At the DFT (LDA) level, Sr3PdP4 (space group Immm) shows a density of states N(E) averaged over approximately EF ± 0.4 eV of 0.323 states/eV per atom.
At the GAM level, Cd(Sc) in InHfSc₂ (space group P4/mmm) (sublattice concentration 1/16) shows a density of states N(E) averaged over approximately EF ± 0.4 eV of 0.896 states/eV per atom.
According to DFT-PBEsol, CoLaC (space group P2₁/c) has a density of states N(E) averaged over approximately EF ± 0.4 eV of 0.545 states/eV per atom, a Hill-averaged shear modulus GH of 44.99 GPa, a Young's modulus (Voigt–Reuss–Hill average) of 120.9 GPa, a Poisson's ratio νH in the Hill approximation of 0.344, a polycrystalline longitudinal elastic wave velocity vl of 4.955 km s⁻¹ and a polycrystalline shear wave velocity of 2.417 km s⁻¹.
According to vdW-DF3-opt2, Vac(Au)[0] in Al₃Au₂IrHf₃ (space group P31m) (27-site supercell) has a density of states N(E) averaged over approximately EF ± 0.4 eV of 0.588 states/eV per atom.
According to DFT-r2SCAN, Au(Pd) (site 2 of 4) in Pd₉V₂Y (space group P4/mmm) (sublattice concentration 1/18) (remark: doubtful) has a density of states N(E) averaged over approximately EF ± 0.4 eV of 0.633 states/eV per atom, a spin polarization P close to the Fermi level of 52.28 % and a net spin magnetic moment per cell of 5.748 μB.
At the DFT-HSE06 level, MgCr6P4 (space group P-6m2) shows a density of states N(E) averaged over approximately EF ± 0.4 eV of 0.331 states/eV per atom, a spin polarization P close to the Fermi level of -2.62 % and a highest spin magnetic moment among all atomic sites of 1.879 μB.
According to DFT-HSE06, SnSbAs₂ (space group R3m) has a density of states N(E) averaged over approximately EF ± 0.4 eV of 0.373 states/eV per atom.
At the HISS level, Sb(Ge) (site 3 of 4) in GeSiC (space group P1) (sublattice concentration 1/8) (remark: doubtful: the cell isn't fully relaxed) shows a density of states N(E) averaged over approximately EF ± 0.4 eV of 0.066 states/eV per atom.
At the DFT-r2SCAN level, Au(Pd) (next to 8 Fe and 4 Pd) in Ni₃Pd₂Fe₂Mn₃ (space group P4mm) (x_Au = 25%) shows a density of states N(E) averaged over approximately EF ± 0.4 eV of 0.534 states/eV per atom, a spin polarization P close to the Fermi level of -50.34 %, a net spin magnetic moment per cell of 41.7 μB and a highest spin magnetic moment among all atomic sites of 3.959 μB.
According to DFT-HSE06, Te(Se) in InCu₂SeS₂ (space group Cc) (sublattice concentration 1/6) has a density of states N(E) averaged over approximately EF ± 0.4 eV of 0.366 states/eV per atom.
According to DFT-PBEsol, Al(Ga) (site 1 of 3) in Ga₄Pd₃IrCa₂ (space group C222) (sublattice concentration 1/12) has a density of states N(E) averaged over approximately EF ± 0.4 eV of 0.434 states/eV per atom.
According to DFT-HSE06, GaZn₃Nb₂ (space group R3̄m) has a density of states N(E) averaged over approximately EF ± 0.4 eV of 0.336 states/eV per atom.